ZrMoSi (Fmmm) by PBEsol -> volume 16.1 Å³ per atom